Relaxed structures from a DFT study of WCl5 adsorbed on fluorinated bixbyite Y2O3(111), with 3.1 bridging F per nm²

They can include metastable forms and reference structures, such as a clean host or a free molecule. Learned potentials proposed many of the starting structures, and made any amorphous part.

A slab (Cl5F12O66WY48, net moment 1 μB), relaxed in r2SCAN+rVV10 with the first 43 atoms held:
132
Lattice="14.9658 0 0 -7.4829 12.9608 0 0 0 30" pbc="T T F"
F 4.047 0.017 5.001
F 12.923 3.493 5
F 5.474 9.456 5.006
F 0.049 6.609 5.212
F -1.782 9.61 5.212
F 1.732 9.696 5.212
O 3.622 6.319 5.573
O -3.82 6.661 5.574
O 0.197 12.935 5.573
O 10.936 0.109 5.799
O 9.258 3.16 5.781
O 2.113 3.43 5.799
O 5.593 3.358 5.781
O 7.597 6.435 5.781
O 9.4 9.412 5.8
Y -1.974 5.538 6.064
Y 3.67 8.479 6.064
Y -1.698 11.896 6.064
Y 3.773 2.04 6.223
Y 7.346 2.067 6.154
Y 11.31 2.242 6.223
Y 9.499 5.325 6.154
Y 5.602 5.561 6.154
Y 7.366 8.671 6.223
Y 0 8.637 6.348
Y 1.764 5.469 6.401
Y -3.626 8.694 6.401
Y 1.86 11.75 6.401
Y 0.272 2.369 6.498
Y -5.563 11.536 6.499
Y 5.291 12.004 6.497
O 1.866 0.789 6.745
O 13.347 1.215 6.743
O 7.237 10.947 6.746
O 5.519 0.789 7.097
O 11.52 4.381 7.097
O -0.263 4.499 7.071
O 5.409 7.783 7.095
O 3.713 10.479 7.072
O -3.451 10.934 7.072
O -1.658 7.551 7.281
O 1.77 7.746 7.28
O -0.112 10.617 7.281
O 7.583 2.32 8.287
O 5.712 5.24 8.299
O 9.181 5.455 8.314
O 11.042 1.954 8.451
O 3.659 2.427 8.451
O 7.761 8.591 8.476
O 2.046 5.143 8.608
O -4.048 8.621 8.637
O 2.002 12.136 8.609
O 0.251 2.143 8.708
O -5.755 11.669 8.734
O 5.506 12.098 8.722
Y 2.127 0.943 9.085
Y 13.099 1.373 9.088
Y 7.244 10.651 9.113
Y 5.648 1.334 9.178
Y 10.987 4.229 9.192
Y 5.824 7.406 9.197
Y 0.013 4.319 9.292
Y 7.492 4.324 9.337
Y -3.732 10.794 9.293
Y 3.725 10.803 9.28
Y 9.151 1.222 9.433
Y 3.983 4.422 9.459
Y 1.887 7.266 9.506
Y 9.316 7.332 9.535
Y -2.1 7.694 9.517
Y 0.232 10.933 9.512
O -0.224 6.478 9.874
O 1.982 9.501 9.876
O -1.75 9.915 9.895
O 4.043 0.008 9.966
O 12.935 3.501 9.985
O 5.483 9.484 9.994
O 7.218 0.048 10.161
O 11.28 6.257 10.216
O 3.938 6.668 10.156
O 9.277 3.372 10.33
O 5.799 3.215 10.354
O 7.402 6.336 10.379
O 13.224 0.892 11.295
O 1.663 1.125 11.29
O 9.579 0.84 11.515
O 0.275 4.121 11.507
O 3.445 4.251 11.544
O -4.046 10.665 11.524
O 7.62 10.867 11.455
O 3.753 11.132 11.52
O 9.306 7.899 11.726
O 1.644 7.428 11.831
O -1.802 7.801 11.813
O 0.224 10.625 11.841
Y -0.202 6.234 12.12
Y 2.165 9.582 12.098
Y -1.944 10.013 12.143
Y 0.035 0.016 12.242
Y -1.743 3.159 12.188
Y 5.518 9.965 12.168
Y -3.815 12.945 12.174
Y 3.683 6.381 12.416
Y -3.705 6.594 12.429
Y 0.131 12.895 12.397
Y 9.385 3.003 12.48
Y 5.481 3.284 12.505
Y 11.32 0.17 12.562
Y 1.967 3.092 12.55
Y 7.713 6.409 12.559
O 4.049 8.524 12.632
O 9.479 5.188 12.703
O 5.762 5.428 12.75
Y -5.648 9.821 12.671
O -2.072 5.203 12.819
O -1.91 12.156 12.789
O 7.377 2.161 12.856
O 3.814 1.974 13.05
O 11.382 2.301 13.042
F 5.758 12.018 13.307
F -5.601 12.14 13.322
F -0.042 2.019 13.379
F 1.9 5.198 13.537
O 6.91 8.501 13.499
F -3.716 8.788 13.476
F 2.019 12.103 13.574
Cl 8.312 6.666 15.298
W 6.641 8.441 15.307
Cl 5.019 10.119 15.345
Cl 8.472 10.119 15.305
Cl 4.926 6.865 15.408
Cl 6.908 8.505 17.59

A slab (Cl5F12O66WY48, net moment 1 μB), relaxed in r2SCAN+rVV10 with the first 43 atoms held:
132
Lattice="14.9658 0 0 -7.4829 12.9608 0 0 0 30" pbc="T T F"
F 4.047 0.017 5.001
F 12.923 3.493 5
F 5.474 9.456 5.006
F 0.049 6.609 5.212
F -1.782 9.61 5.212
F 1.732 9.696 5.212
O 3.622 6.319 5.573
O -3.82 6.661 5.574
O 0.197 12.935 5.573
O 10.936 0.109 5.799
O 9.258 3.16 5.781
O 2.113 3.43 5.799
O 5.593 3.358 5.781
O 7.597 6.435 5.781
O 9.4 9.412 5.8
Y -1.974 5.538 6.064
Y 3.67 8.479 6.064
Y -1.698 11.896 6.064
Y 3.773 2.04 6.223
Y 7.346 2.067 6.154
Y 11.31 2.242 6.223
Y 9.499 5.325 6.154
Y 5.602 5.561 6.154
Y 7.366 8.671 6.223
Y 0 8.637 6.348
Y 1.764 5.469 6.401
Y -3.626 8.694 6.401
Y 1.86 11.75 6.401
Y 0.272 2.369 6.498
Y -5.563 11.536 6.499
Y 5.291 12.004 6.497
O 1.866 0.789 6.745
O 13.347 1.215 6.743
O 7.237 10.947 6.746
O 5.519 0.789 7.097
O 11.52 4.381 7.097
O -0.263 4.499 7.071
O 5.409 7.783 7.095
O 3.713 10.479 7.072
O -3.451 10.934 7.072
O -1.658 7.551 7.281
O 1.77 7.746 7.28
O -0.112 10.617 7.281
O 7.599 2.287 8.337
O 5.709 5.215 8.315
O 9.163 5.388 8.308
O 11.012 1.93 8.492
O 3.668 2.436 8.475
O 7.762 8.578 8.463
O 2.055 5.154 8.604
O -4.042 8.605 8.605
O 1.979 12.169 8.641
O 0.252 2.144 8.702
O -5.76 11.671 8.709
O 5.5 12.096 8.702
Y 2.113 0.932 9.084
Y 13.095 1.357 9.082
Y 7.23 10.654 9.091
Y 5.635 1.329 9.208
Y 10.984 4.195 9.188
Y 5.84 7.405 9.2
Y 0.01 4.33 9.271
Y -3.752 10.779 9.281
Y 3.729 10.801 9.28
Y 7.497 4.318 9.389
Y 3.966 4.444 9.459
Y 1.868 7.309 9.5
Y 9.336 7.298 9.481
Y -2.099 7.681 9.498
Y 0.209 10.929 9.502
Y 9.116 1.222 9.575
O -0.216 6.484 9.867
O 1.959 9.539 9.874
O -1.769 9.905 9.88
O 4.022 0.005 9.963
O 12.952 3.481 9.953
O 5.475 9.459 9.988
O 3.915 6.711 10.15
O 11.321 6.207 10.156
O 7.203 0.034 10.252
O 9.287 3.383 10.427
O 7.41 6.332 10.394
O 5.826 3.201 10.459
O 13.184 0.846 11.297
O 1.604 1.088 11.297
O 7.598 10.98 11.326
O 0.298 4.121 11.463
O -4.093 10.659 11.472
O 3.774 11.192 11.458
O 3.402 4.312 11.567
O 9.478 7.871 11.569
O 9.37 0.929 11.812
O 1.62 7.505 11.813
O -1.804 7.797 11.807
O 0.157 10.573 11.858
Y -1.69 3.165 12.139
Y -0.188 6.244 12.117
Y 2.193 9.674 12.126
Y -2.057 9.97 12.128
Y 5.629 9.868 12.187
Y -3.894 12.89 12.159
Y 7.464 12.951 12.248
Y 3.602 6.497 12.387
Y -3.702 6.615 12.38
Y 1.913 3.074 12.536
Y 5.264 3.503 12.541
Y 9.166 9.732 12.548
Y 0.101 12.63 12.504
Y 11.297 0.142 12.56
Y 9.561 3.173 12.613
Y 7.647 6.574 12.583
O 5.628 5.644 12.732
O -2.054 5.189 12.772
O 9.501 5.329 12.79
O 3.998 8.614 12.809
O -1.984 12.106 12.769
O 3.764 1.96 12.913
O 11.473 2.302 12.946
O 7.278 8.689 13.036
F -0.043 2.031 13.384
F 5.711 11.91 13.396
F -5.708 11.997 13.385
F 1.778 5.25 13.491
F -3.806 8.803 13.489
F 2.085 11.711 13.48
O 7.387 3.1 13.551
Cl 7.22 0.696 15.146
Cl 9.737 2.93 15.45
W 7.379 3.161 15.372
Cl 5.009 3.452 15.397
Cl 7.606 5.496 15.53
Cl 7.29 2.789 17.64

A slab (Cl5F12O66WY48, net moment 1 μB), relaxed in r2SCAN+rVV10 with the first 43 atoms held:
132
Lattice="14.9658 0 0 -7.4829 12.9608 0 0 0 30" pbc="T T F"
F 4.047 0.017 5.001
F 12.923 3.493 5
F 5.474 9.456 5.006
F 0.049 6.609 5.212
F -1.782 9.61 5.212
F 1.732 9.696 5.212
O 3.622 6.319 5.573
O -3.82 6.661 5.574
O 0.197 12.935 5.573
O 10.936 0.109 5.799
O 9.258 3.16 5.781
O 2.113 3.43 5.799
O 5.593 3.358 5.781
O 7.597 6.435 5.781
O 9.4 9.412 5.8
Y -1.974 5.538 6.064
Y 3.67 8.479 6.064
Y -1.698 11.896 6.064
Y 3.773 2.04 6.223
Y 7.346 2.067 6.154
Y 11.31 2.242 6.223
Y 9.499 5.325 6.154
Y 5.602 5.561 6.154
Y 7.366 8.671 6.223
Y 0 8.637 6.348
Y 1.764 5.469 6.401
Y -3.626 8.694 6.401
Y 1.86 11.75 6.401
Y 0.272 2.369 6.498
Y -5.563 11.536 6.499
Y 5.291 12.004 6.497
O 1.866 0.789 6.745
O 13.347 1.215 6.743
O 7.237 10.947 6.746
O 5.519 0.789 7.097
O 11.52 4.381 7.097
O -0.263 4.499 7.071
O 5.409 7.783 7.095
O 3.713 10.479 7.072
O -3.451 10.934 7.072
O -1.658 7.551 7.281
O 1.77 7.746 7.28
O -0.112 10.617 7.281
O 7.597 2.332 8.316
O 5.724 5.24 8.312
O 9.181 5.425 8.33
O 11.018 1.955 8.475
O 3.654 2.429 8.462
O 7.781 8.568 8.491
O 2.052 5.152 8.601
O -4.044 8.594 8.634
O 1.982 12.168 8.609
O 0.255 2.129 8.706
O -5.75 11.672 8.706
O 5.491 12.099 8.701
Y 2.121 0.929 9.091
Y 13.1 1.354 9.078
Y 7.236 10.657 9.088
Y 5.629 1.346 9.194
Y 11 4.216 9.208
Y 5.851 7.408 9.196
Y 0.021 4.314 9.276
Y -3.748 10.783 9.289
Y 3.714 10.801 9.267
Y 7.487 4.332 9.386
Y 9.136 1.221 9.471
Y 3.975 4.435 9.468
Y 1.874 7.298 9.49
Y -2.09 7.677 9.506
Y 0.209 10.935 9.507
Y 9.353 7.286 9.559
O -0.215 6.468 9.869
O 1.953 9.53 9.863
O 5.455 9.472 9.941
O -1.765 9.897 9.884
O 4.034 0.007 9.988
O 12.953 3.465 9.952
O 3.926 6.701 10.144
O 7.199 0.054 10.172
O 11.332 6.219 10.234
O 5.78 3.234 10.385
O 7.417 6.333 10.447
O 9.285 3.455 10.477
O 13.216 0.833 11.293
O 1.654 1.081 11.327
O 7.626 10.982 11.307
O 0.305 4.077 11.465
O -4.112 10.639 11.475
O 3.734 11.154 11.462
O 9.527 0.833 11.586
O 3.412 4.266 11.554
O 9.499 7.702 11.749
O 1.627 7.488 11.793
O -1.76 7.802 11.847
O 0.172 10.636 11.826
Y -1.722 3.12 12.143
Y -0.139 6.19 12.109
Y 2.148 9.664 12.11
Y 5.563 9.899 12.125
Y -1.999 10.022 12.134
Y -3.888 12.893 12.189
Y 7.496 12.934 12.251
Y 3.61 6.45 12.36
Y 0.058 12.862 12.4
Y 11.337 0.113 12.537
Y 1.955 3.067 12.542
Y 5.444 3.339 12.539
Y -3.535 6.711 12.497
Y 9.349 2.861 12.57
Y 7.515 6.652 12.64
Y 9.187 9.682 12.586
O -2.027 5.167 12.681
O 5.621 5.561 12.723
O 7.307 2.128 12.819
O 3.986 8.588 12.784
O -1.973 12.135 12.807
O 11.405 2.263 12.947
O 7.186 8.711 12.855
O 3.81 1.961 13.032
F -0.047 2.011 13.384
F 5.732 11.891 13.38
F -5.7 11.951 13.407
O 9.386 5.184 13.45
F 1.777 5.253 13.483
F -3.662 8.905 13.459
F 2.03 11.932 13.514
Cl 8.852 7.627 15.103
Cl 7.031 4.829 15.281
W 9.365 5.263 15.296
Cl -3.313 5.868 15.339
Cl 9.753 2.952 15.5
Cl 9.281 5.507 17.586
